Simulation summary

decomposition of adsorbed MoO(OH) to adsorbed MoO₂ and adsorbed H on the silicon-terminated (10-11) face of hexagonal MoSi₂ | r2SCAN+rVV10//rev-vdW-DF2 (remark: the same calculation in rev-vdW-DF2 missed its lab check) | forward barrier Ea,fwd, referenced to the adsorbed reactant 0.69 eV
monoclinic Ga₂O₃, substitutional potassium on the gallium site, on the 4i site with 6 O neighbours at a mean 2.00 Å, with the pure elements as reservoirs | rev-vdW-DF2 with HSE06 band edges (remark: a lower state may be missing; not converged with the cell's size; not checked against measurements) | ΔHf (EF = E_VBM + Eg/2) 5.96 eV | lowest-formation-energy charge state at midgap -2 e
gaseous Al(MeCp)Me⁺, singlet, cation of: methyl(methylcyclopentadienyl)aluminium | ωB97X-D3(BJ) | Hirshfeld atomic charge of Al 0.65 e | Hirshfeld charge of the methylcyclopentadienyl group 0.37 e | methyl ligand charge (Hirshfeld) -0.02 e
bond scission of adsorbed Mo(CO)₄ that gives Mo(CO)₃* and CO* on the Si-terminated (110) surface of Mo₅Si₃ | r2SCAN+rVV10//rev-vdW-DF2 (remark: the same calculation in rev-vdW-DF2 missed its lab check) | forward barrier Ea,fwd, referenced to the adsorbed reactant 0.09 eV
SiF adlayer on Si-terminated NbSi₂(10-12), 1.53 nm² cell | r2SCAN+rVV10//rev-vdW-DF2 (remark: not checked against measurements; the surface itself rearranges) | Ē_f per adsorbate (θ = 5.9 nm⁻², zero of energy: HF(g), SiH₄(g), H₂(g)) -1.73 eV
polar o-Hf₀.₅Zr₀.₅O₂ with 6.25% of the cations replaced by Ce, stress-free, one quasi-random Hf15Zr15Ce2O64 cell, lowest unconstrained path found for polarization reversal in 32 formula units | HSE06 on r2SCAN+rVV10 geometries (remark: not checked against measurements; its saddle is one of uniform reversal) | ferroelectric switching barrier 47.3 meV per formula unit
orthorhombic Pca2₁ ZrO₂, (111) film at -2% biaxial strain, lowest unconstrained path found for polarization reversal in 32 formula units | LDA (remark: not checked against measurements) | ferroelectric switching barrier 24.8 meV per formula unit
reaction Co(CH3CH(CH2)CH3)Cl* + H* → CoCl* + CH3CH(CH3)CH3* on Al/Co-terminated CoAl(110) | optB88-vdW//rev-vdW-DF2 (remark: the same calculation in rev-vdW-DF2 missed its lab check; the program warned about an electronic state) | activation energy relative to the separately adsorbed reactants 0.87 eV
dissociative (e,2e) reaction of gas-phase AsHI leading to neutral AsH and the I⁺ ion | PBE0-D3(BJ)//ωB97X-D3(BJ) (remark: not checked against measurements) | 0 K thermochemical limit for the reaction 12.52 eV
HfZrO₄ in P-1, no. 2, substitutional erbium on the hafnium site, an ordered alloy | DD-RSH-CAM (remark: this method missed its lab check) | maximum stable charge state, q_max 1 e | lowest value of q among the stable charge states -1 e
Si, vacancy complexed with substitutional tellurium, charge -1, spin 1/2, about Cs symmetry, nucleus: Te with 3 Si at 2.62 to 2.64 Å, part of the defect, 3.32 Å from the atom with the most spin | PBEsol on HSE06 geometries | Voronoi spin population of the atom 0.020 electrons
WF + O⁻ channel of DEA to gaseous WOF | CCSD(T)//ωB97X-D3(BJ) (remark: not checked against measurements) | 0 K thermochemical limit for the reaction 6.40 eV
bare TiN(100) surface, ordered monolayer of the amine C8H19N (R-NH2 → RNH2*, R = octyl), 3.74 molecules per nm², 1 per cell | optB88-vdW on rev-vdW-DF2 geometries (remark: not checked against measurements; noisy by about 0.05 eV) | substrate work function before coating 3.20 eV
otherwise H-covered Si0.25Ge0.75(001)-2×1, reaction SiHCl3(g) → SiHCl2* + Cl* (dissociative adsorption) at the two atoms of one dimer (bare Si and bare Si), 2.51 nm² cell | HSE06-D3(BJ)//r2SCAN+rVV10 (remark: not checked against measurements; one random arrangement of the alloy) | E_ads before reaction (negative = bound) -0.56 eV | reaction energy from separated reactants to product -2.59 eV
OH-terminated amorphous HfO₂ (6.7 OH nm⁻²), inhibitor layer of tris(dimethylamino)(methyl)silane (bound by SiMe(NMe2)3 + H* → SiC5H15N2* + C2H7N), 1.19 nm² cell | HSE06-D3(BJ)//r2SCAN+rVV10 (remark: r2SCAN+rVV10 missed its lab check on layers' densities and losses; one patch of a glass that a learned potential made; this layer may not form) | coverage-dependent reaction energy per added molecule (0 to 0.8 molecules per nm²) -1.60 eV | coverage-dependent reaction energy per added molecule (0.8 to 1.7 molecules per nm²) -1.64 eV | coverage-dependent reaction energy per added molecule (1.7 to 2.5 molecules per nm²) -0.51 eV
SiN* → N* + Si* on Si-terminated PtSi(011) (b < a < c setting) | harmonic transition-state theory on optB88-vdW//rev-vdW-DF2 (remark: the same calculation in rev-vdW-DF2 missed its lab check on barriers; the surface itself rearranges) | 200 °C forward rate constant, log10(k/s⁻¹) -0.6 | 300 °C forward rate constant, log10(k/s⁻¹) 1.8 | 400 °C forward rate constant, log10(k/s⁻¹) 3.4 | log10 of the reverse rate coefficient in s⁻¹ per surface site at 300 °C, for unit coverages of the reacting species 10.8